Calculated properties

Ba$_4$SbTe$_2$Br (#139), (100) facet, slab thickness = 13.8 Å; rev-vdW-DF2; electron affinity 2.78 eV
Au$_2$Ni$_3$Sn$_2$ (#166); DFT (r2SCAN); lattice constant a 4.320 Å; lattice constant c 20.40 Å
NaZnCdInS4 (Cm); MACE-MPA-0 (machine-learned potential); energy of formation -0.75 eV/atom
In$_2$Ga$_4$P$_5$As (#146); LAK; theoretical widest gap near the Fermi level 1.698 eV; theoretical gap between filled and empty levels 1.698 eV
YW$_4$Cu$_3$O$_{12}$ (#204); hybrid DFT (HSE06); density of states within about 0.4 eV of the Fermi level 0.292 states/eV per atom
Sr4Al5Ga (Amm2); DFT (PBEsol); density of states within about 0.4 eV of the Fermi level 0.697 states/eV per atom; shear modulus (Hill average) 23.07 GPa; Young's modulus (Hill average) 57.20 GPa; highest zone-centre vibration of the computed cell 332.4 cm⁻¹; Poisson's ratio (Hill average) 0.240; longitudinal speed of sound in a polycrystal 4.602 km/s
TaPt (#63), (110) facet, slab thickness = 8.1 Å; N12; density of states within about 0.2 eV of the Fermi level 0.727 states/eV per atom
YAlC (#63), Ge$_\text{Al}$, substituted fraction x = 1/12; r²SCAN+SOC (remark: doubtful: it includes the strain energy of another functional's geometry); substitution energy 0.68 eV
Zr3Ni4Si4 (Immm); DFT (r2SCAN); lattice constant a 3.856 Å; lattice constant b 6.367 Å; lattice constant c 12.68 Å
TaNb3O10 (P1), neutral Nb vacancy (site 1 of 3), 28-atom cell, from the pure elements; hybrid DFT (HSE06); defect formation energy 13.18 eV
HgVO$_3$ (#2); rev-vdW-DF2; bulk modulus 40 GPa
V$_4$Mo$_5$ (#12), (110) facet, slab thickness = 7.4 Å; DFT (r2SCAN); surface energy 3.24 J/m2
Fe$_4$Al$_3$, (001) slab, ~10 Å slab cut parallel to the {100} planes of the cubic parent structure; HISS; net moment 1.49 μB/atom
SiN2 (Pa-3), As substituting for Si, 1 in 8; DFT (PBEsol); substitution energy 5.73 eV
hafnium trisulfide (#11), Zn$_\text{Hf}$, substituted fraction x = 1/12; rVV10; substitution energy 5.20 eV
Ga$_4$NP$_2$As (#115), Sn$_\text{P}$, substituted fraction x = 1/8; vdW-DF-cx (remark: doubtful: it includes the strain energy of another functional's geometry); substitution energy 1.96 eV